First-principles data

formula  space group  method  remark  highest phonon wavenumber at q = 0 (without LO–TO splitting) [cm⁻¹]
Pt2AgGa2  P-3m1  HISS  without LO-TO splitting  215